Computed values

- monoclinic SbGaS₂Te(010) in Cc, no. 9, 9.3-Å-thick slab: DFT-r2SCAN IP 5.61 eV
- Ta2W2MoSi10 in Fmm2: BEEF-vdW density of states N(E) averaged over approximately EF ± 0.4 eV 0.221 states/eV per atom
- rhombohedral Bi₂SrLi₄(112̄0) in R3̄m, no. 166, 7.2-Å-thick slab: r²SCAN+rVV10 calculated band gap 0.69 eV
- Y3Cu4Si4 in C2/m: optB88-vdW density of states N(E) averaged over approximately EF ± 0.4 eV 0.242 states/eV per atom
- trigonal Sn₃Pt₂Sc₃ in P31m, no. 157, neutral Sc_{Sn}, 24-atom supercell, elemental reference states: DFT-HSE06 (remark: doubtful: it includes the strain energy of another functional's geometry) energy of formation -0.35 eV
- Hf3TaN4 in Pmm2, neutral C interstitial, 32-atom cell, from the pure elements: r²SCAN+D3(BJ) energy of formation 4.08 eV
- Sc6AlN7 in C2/m: HSEsol calculated direct gap Eg,dir 1.661 eV
- triclinic V₉Te₇Se in P1, no. 1: DFT-HSE06 (remark: doubtful: it includes the strain energy of another functional's geometry) formation enthalpy -0.48 eV per atom
- monoclinic Na₅HClF₃ in Cm, no. 8: SevenNet-0+D3(BJ) (machine-learned potential) transverse acoustic velocity vT in polycrystalline form 3.074 km/s, Debye temperature from elastic constants 416.0 K
- hexagonal Ga₂CuTi₆ in P6̄2m, no. 189: HSEsol density of states N(E) averaged over approximately EF ± 0.2 eV 0.678 states/eV per atom
- monoclinic TeAsI in P2₁/m, no. 11, isolated sheet, 4-layer stack: HISS+SOC calculated direct gap Eg,dir 1.403 eV
- hexagonal CaBSi in P6̄m2, no. 187: HISS density of states N(E) averaged over approximately EF ± 0.2 eV 0.250 states/eV per atom, average Fermi velocity 7.547 10⁵ m/s
- Y5PdIn4 in P4/mmm: HISS density of states N(E) averaged over approximately EF ± 0.2 eV 0.440 states/eV per atom
- rhombohedral Ca₄N₂BrI(112̄0) in R3̄m, no. 166, 3.7-Å-thick slab: DFT-PBEsol E_vac − E_CBM 1.88 eV
- triclinic Hg₄Au₃AgS₄ in P1̄, no. 2: DFT-r2SCAN mean nearest-neighbour (NN) distance of silver for a coordination number of 2 2.380 Å
- Yb2Ni4As3P in Amm2: DFT-r2SCAN formation enthalpy -0.85 eV per atom
- Zr4Co7Ge3Si3 in R3m, neutral Zr vacancy (13-fold site), 34-atom cell, from the pure elements: r²SCAN+rVV10 (remark: doubtful: it includes the strain energy of another functional's geometry) energy of formation 4.18 eV
- orthorhombic Pt₃Pd₂Fe₄ in Fmm2, no. 42: PBEsol+DMFT maximum long-time d-shell magnetic moment in the paramagnetic phase 2.743 μB, largest unscreened (instantaneous) d-shell local moment 2.918 μB
- hexagonal TaHfB₄(112̄0) in P6/mmm, no. 191, 6.2-Å-thick slab: DFT-HSE06 work function Φ 4.73 eV
- trigonal Co₂CdF₆ in P3̄1m, no. 162: DFT-r2SCAN highest spin moment of any atom 2.695 μB
- monoclinic SnTl₂F₂Br₃Cl in Cm, no. 8: r²SCAN+rVV10 ρ 5.871 g/cm³, mean nearest-neighbour distance 2.454 Å, lattice parameter a 9.067 Å, unit cell dimension b 10.08 Å, unit-cell edge length c 6.814 Å, lattice parameter β (conventional cell) 130.2 °
- trigonal GeSi₁₁ in P31m, no. 157, Sb_{Si} (site 5 of 5), 1 in every 66 substituted: DFT-r2SCAN substitutional energy 1.04 eV
- tetragonal GaIr₂Nb₂Sb in I4̄2d, no. 122: DFT (LDA) (remark: doubtful: it includes the strain energy of another functional's geometry) formation enthalpy -0.54 eV per atom
- cubic ZrSc₆S₈ in Fm3̄m, no. 225, neutral Nᵢ, 30-atom host supercell: DFT-PBEsol density of states N(E) averaged over approximately EF ± 0.4 eV 0.415 states/eV per atom